rev-vdW-DF2 run on W2Mo2Se3Te5 (No. 156) (remark: doubtful) finished: electron effective mass m* = 0.57 m_0
GGA-PBE run on MgCr2O4 (No. 36), ε_[001] = +1%, uniaxial finished: electron effective mass m* = 2.03 m_0
r²SCAN run on InGaAlP3 (No. 8), biaxial ε_∥ = +1.5%, (100) plane finished: electron effective mass m* = 0.14 m_0
GGA-PBE run on Pb2HfZrO6 (No. 225) finished: electron effective mass m* = 0.26 m_0
PBE+U run on BeZnS2 (No. 160), biaxial ε_∥ = +2%, (0001) plane (remark: doubtful) finished: electron effective mass m* = 0.24 m_0
GGA-PBEsol run on Li2CdSiSe4 (No. 82) finished: electron effective mass m* = 0.24 m_0
GGA-PBEsol run on SnGe5N8 (R-3m), +2% uniaxial strain along [1-100], other dimensions held finished: electron effective mass m* = 0.13 m_0
GGA-PBE run on HfO2, 2D slab finished: electron effective mass m* = 1.47 m_0